Simulation summary

harmonic transition-state theory on optB88-vdW//rev-vdW-DF2 gives the reaction MoI4* + SiCl3* → MoI3* + SiCl3I* on Si-terminated Mo3Si(110) (remark: the same calculation in rev-vdW-DF2 missed its lab check on barriers; an adsorbed state has a lower form, perhaps behind a barrier; a lower minimum than the products' lies just after the saddle) a lg(k_rev/s⁻¹) at 300 °C, site-normalised, unit coverages of 11.4.
harmonic transition-state theory on RPBE//rev-vdW-DF2 predicts that the reaction Mo(NH)* → Mo* + NH* on Mo/N-terminated β-Mo2N(001) (remark: the saddle has no imaginary mode on a rigid slab; the barrier may be too low, as DFT didn't follow the whole path) has a lg(k_rev/s⁻¹) at 300 °C, site-normalised, unit coverages of 4.9.
harmonic transition-state theory on RPBE//rev-vdW-DF2 predicts that the reaction Ti(CH3)Cl3* + SiH3* → Ti(CH3)Cl2* + SiH3Cl* on Si-terminated C49-TiSi2(021) (axes a < c < b) (remark: the surface itself rearranges; the barrier may be too low, as DFT didn't follow the whole path; DFT didn't follow the whole path) has a lg(k_rev/s⁻¹) at 300 °C, site-normalised, unit coverages of 1.7.
harmonic transition-state theory on r²SCAN+rVV10//rev-vdW-DF2 gives N atom transfer from adsorbed CH3N to the Si-terminated CoSi2(111) surface, leaving CH3* (remark: the same calculation in rev-vdW-DF2 missed its lab check on barriers; the surface itself rearranges; a lower minimum than the products' lies just after the saddle) a lg(k_rev/s⁻¹) at 300 °C, site-normalised, unit coverages of -6.6.
harmonic transition-state theory on rev-vdW-DF2 gives the dissociation step *CCHCHCHCCC → *CCHCHCHC + *C2 on the (110) facet of CoAl terminated by both Al and Co (remark: this method missed its lab check on barriers; the program warned about an electronic state) a lg(k_rev/s⁻¹) at 300 °C, site-normalised, unit coverages of 3.5.
harmonic transition-state theory on optB88-vdW//rev-vdW-DF2 predicts that the reaction CN* → C* + N* on Si-terminated hexagonal MoSi2(10-11) (remark: the same calculation in rev-vdW-DF2 missed its lab check on barriers; a much lower path may exist) has a lg(k_rev/s⁻¹) at 300 °C, site-normalised, unit coverages of -4.5.
harmonic transition-state theory on rev-vdW-DF2 gives the reaction HCOOH* → CHOH* + O* on Ru(0001) precovered with 1.9 (EtCp) per nm² (1.59 nm² cell) (remark: this method missed its lab check on clean surfaces' barriers; an adsorbed state may be short-lived) a lg(k_rev/s⁻¹) at 300 °C, site-normalised, unit coverages of 2.3.
harmonic transition-state theory on RPBE//rev-vdW-DF2 gives the reaction SiClI(a) → SiCl(a) + I(a) on δ-Ni2Si(100), Ni termination, b < a < c axis convention (remark: the saddle has no imaginary mode on a rigid slab) a lg(k_rev/s⁻¹) at 300 °C, site-normalised, unit coverages of 5.8.
harmonic transition-state theory on r²SCAN+rVV10//rev-vdW-DF2 predicts that CCHCHCHC* → CHCHC* + CHC* on Si-terminated NiSi2(111) (remark: the same calculation in rev-vdW-DF2 missed its lab check on barriers; the surface itself rearranges; a lower minimum than the products' lies just after the saddle) has a lg(k_rev/s⁻¹) at 300 °C, site-normalised, unit coverages of 4.7.
harmonic transition-state theory on RPBE//rev-vdW-DF2 predicts that the reaction Ti(N(CH3)2)2* + H* → Ti(N(CH3)2)* + HN(CH3)2* on Al-terminated Al3Ti(110) (remark: the program warned about an electronic state; the saddle is only one stage's, and another may be higher; DFT didn't follow the whole path) has a lg(k_rev/s⁻¹) at 300 °C, site-normalised, unit coverages of 8.6.
harmonic transition-state theory on optB88-vdW//rev-vdW-DF2 gives the reaction CH3C* → CH3* + C* on Sc/Si-terminated ScSi(010) (axes c < a < b) (remark: the same calculation in rev-vdW-DF2 missed its lab check on barriers; the program warned about an electronic state) a lg(k_rev/s⁻¹) at 300 °C, site-normalised, unit coverages of 3.1.
harmonic transition-state theory on optB88-vdW//rev-vdW-DF2 predicts that the reaction between an adsorbed hydrogen atom and adsorbed Ru(CH3CH(CH2)CH3)Cl3 yielding surface-bound RuCl3 and CH3CH(CH3)CH3 on the aluminum-terminated RuAl(100) surface (remark: the same calculation in rev-vdW-DF2 missed its lab check on barriers; a bond is so stretched that an adsorbate may be little more than its pieces) has a lg(k_rev/s⁻¹) at 300 °C, site-normalised, unit coverages of 9.7.
harmonic transition-state theory on rev-vdW-DF2 predicts that SiN* → N* + Si* on Si-terminated tetragonal WSi2(112) (remark: this method missed its lab check on barriers; the saddle has no imaginary mode on a rigid slab) has a lg(k_rev/s⁻¹) at 300 °C, site-normalised, unit coverages of 8.5.
harmonic transition-state theory on optB88-vdW//rev-vdW-DF2 gives the reaction Cu(P(CH3)3)(acac)* → Cu(acac)* + P(CH3)3* on Al-terminated θ-CuAl2(001) (acac: acetylacetonate) (remark: the same calculation in rev-vdW-DF2 missed its lab check on barriers; the surface itself rearranges; the barrier may be far too high, as the path may not begin at the reactant's lowest pose) a lg(k_rev/s⁻¹) at 300 °C, site-normalised, unit coverages of 7.6.
harmonic transition-state theory on rev-vdW-DF2 predicts that O atom transfer from adsorbed HCO to the Si-terminated TaSi2(10-12) surface, leaving CH* (remark: this method missed its lab check on barriers; the surface itself rearranges) has a lg(k_rev/s⁻¹) at 300 °C, site-normalised, unit coverages of -5.7.
harmonic transition-state theory on optB88-vdW//rev-vdW-DF2 gives the TiI4 + SiH3 → TiI3 + SiH3I reaction with all species adsorbed on Si/Ti-terminated Ti5Si3(0001) (remark: the same calculation in rev-vdW-DF2 missed its lab check on barriers; the program warned about an electronic state; an adsorbate has partly split; its magnetic state may differ from rev-vdW-DF2's) a lg(k_rev/s⁻¹) at 300 °C, site-normalised, unit coverages of -3.6.
harmonic transition-state theory on rev-vdW-DF2 predicts that Al(CH3)I* dissociation to Al(CH3)* + I* at the (321) surface of molybdenum (remark: this method missed its lab check on barriers; no saddle, as the path falls straight to the products; a reactant or product has no intact minimum) has a lg(k_rev/s⁻¹) at 300 °C, site-normalised, unit coverages of 11.8.
harmonic transition-state theory on r²SCAN+rVV10//rev-vdW-DF2 gives the reaction Ir(CH3C(O)CHC(CH2)O)(CO)2* → Ir(CO)2* + CH3C(O)CHC(CH2)O* on Si-terminated IrSi(011) (axes b < a < c) (remark: the same calculation in rev-vdW-DF2 missed its lab check on barriers) a lg(k_rev/s⁻¹) at 300 °C, site-normalised, unit coverages of -4.5.
harmonic transition-state theory on RPBE//rev-vdW-DF2 predicts that H atom transfer from adsorbed Si2H6 to the Si-terminated Mo5Si3(110) surface, leaving SiH3SiH2* (remark: it probably has a faster way to split; no saddle, as the path falls straight to the products; a reactant or product has no intact minimum) has a lg(k_rev/s⁻¹) at 300 °C, site-normalised, unit coverages of 5.2.
harmonic transition-state theory on r²SCAN+rVV10//rev-vdW-DF2 gives the reaction Rh(cyclo[CH2CHCHCHCHCH])(MeCp)* → Rh(MeCp)* + cyclo[CH2CHCHCHCHCH]* on Rh(211) (remark: the same calculation in rev-vdW-DF2 missed its lab check on barriers; the slab's lower magnetic state isn't used) a lg(k_rev/s⁻¹) at 300 °C, site-normalised, unit coverages of 5.8.
harmonic transition-state theory on optB88-vdW//rev-vdW-DF2 gives C–N bond cleavage in chemisorbed CN, leaving C and N adatoms on Cu(111) (remark: the same calculation in rev-vdW-DF2 missed its lab check on barriers; the surface itself rearranges; a lower minimum than the products' lies just after the saddle) a lg(k_rev/s⁻¹) at 300 °C, site-normalised, unit coverages of 8.9.
harmonic transition-state theory on RPBE//rev-vdW-DF2 gives the reaction Pt(MeCp)(CH3)3* → Pt(CH3)3* + (MeCp)* on Pt(111) a lg(k_rev/s⁻¹) at 300 °C, site-normalised, unit coverages of -6.6 and a log10 of the reactive uptake coefficient per gas-surface collision at T = 300 °C of -13.6.
harmonic transition-state theory on optB88-vdW//rev-vdW-DF2 predicts that CHC* → CH* + C* on Al/Sc-terminated Al3Sc(111) (remark: the same calculation in rev-vdW-DF2 missed its lab check on barriers; an adsorbed atom has sunk below the surface) has a lg(k_rev/s⁻¹) at 300 °C, site-normalised, unit coverages of 0.2.
harmonic transition-state theory on optB88-vdW//rev-vdW-DF2 predicts that the reaction AlCpI* → AlI* + (Cp)* on Al-terminated Al3Ta(110) (remark: the same calculation in rev-vdW-DF2 missed its lab check on barriers; the surface itself rearranges) has a lg(k_rev/s⁻¹) at 300 °C, site-normalised, unit coverages of 10.1.
harmonic transition-state theory on RPBE//rev-vdW-DF2 gives CF2O* dissociation to CF2* + O* at the (111) surface of iridium a lg(k_rev/s⁻¹) at 300 °C, site-normalised, unit coverages of 6.5 and a log10 of the reactive uptake coefficient per gas-surface collision at T = 300 °C of -14.9.
harmonic transition-state theory on optB88-vdW//rev-vdW-DF2 predicts that H atom transfer from adsorbed SiH2I2 to the Si-terminated NbSi2(10-12) surface, leaving SiHI2* (remark: the same calculation in rev-vdW-DF2 missed its lab check on barriers; it probably has a faster way to split; no saddle, as the path falls straight to the products; further bonds break past the saddle) has a lg(k_rev/s⁻¹) at 300 °C, site-normalised, unit coverages of 8.9 and a log10 of the reactive uptake coefficient per gas-surface collision at T = 300 °C of 0.0.
harmonic transition-state theory on RPBE//rev-vdW-DF2 predicts that the reaction Al(N(CH3)2)(CH3)2* → Al(N(CH3)2)(CH3)* + CH3* on Al-terminated γ-TiAl(110) (remark: no saddle was found on the path) has a lg(k_rev/s⁻¹) at 300 °C, site-normalised, unit coverages of 8.8 and a log10 of the reactive uptake coefficient per gas-surface collision at T = 300 °C of -1.9.
harmonic transition-state theory on r²SCAN+rVV10//rev-vdW-DF2 predicts that the surface reaction SiH3SiH2(a) → SiH3(a) + SiH2(a) on Si-terminated MnP-structured RhSi(011) (axes b < a < c) (remark: the same calculation in rev-vdW-DF2 missed its lab check on barriers; the saddle has no imaginary mode on a rigid slab; the saddle is mainly another motion than the bond's breaking) has a lg(k_rev/s⁻¹) at 300 °C, site-normalised, unit coverages of 3.4.
harmonic transition-state theory on optB88-vdW//rev-vdW-DF2 predicts that the reaction AlHF* → AlF* + H* on Al/Ir-terminated IrAl(110) (remark: the same calculation in rev-vdW-DF2 missed its lab check on barriers) has a lg(k_rev/s⁻¹) at 300 °C, site-normalised, unit coverages of 10.7.
harmonic transition-state theory on rev-vdW-DF2 gives the dissociation of SiCl3OC(CH3)(CHC(CH3)(O))* into acac* and SiCl3* on Si-terminated PtSi(011) (b < a < c setting) (acac: acetylacetonate) (remark: this method missed its lab check on barriers; only an estimate, as no saddle converged) a lg(k_rev/s⁻¹) at 300 °C, site-normalised, unit coverages of -0.7 and a log10 of the reactive uptake coefficient per gas-surface collision at T = 300 °C of 0.0.